Compound  System  Method  Remark  Stable charge across the gap of 4H-SiC [e]
polar-face SiO2/4H-SiC structure with one Si atom near the interface replaced by C  SiO2/4H-SiC interface #1 (Si-face, (0001)), 1.7 Å on the amorphous SiO2 side, bonded to 4 O  TASK  one site in one model; shallow levels aren't counted  0.00
near-interfacial O_i defect in the Al2O3-on-4H-SiC(0001) structure  4.6 Å into the amorphous Al2O3 from interface 2, the C face, (000-1), of 4H-SiC against Al2O3, bonded to 3 Al at charge -2  HSE06  one site in one model; shallow levels aren't counted  -2